{"formula": "zincblende InAs", "case": "F(As) defect, relaxed off-site F configuration, +2 charge state", "xc": "r2SCAN", "F–In distance for the 2 nearest In atoms among the neighbors of F and of its initial site [Å]": 2.25, "F···In contact distance for the 3rd to 4th closest of the In atoms adjacent to F or to its site before relaxation [Å]": 3.70}
{"formula": "hexagonal InN", "case": "F(N) defect, defect charge of +2", "xc": "HSE06", "d_F–In (3 nearest In) [Å]": 2.39, "F–In stretching force constant for the 3 nearest In neighbors [eV/Å²]": 0.2, "F–In distance (4th nearest In atom) [Å]": 2.50, "bond-stretching force constant k between F and its 4th closest In atom [eV/Å²]": -0.5}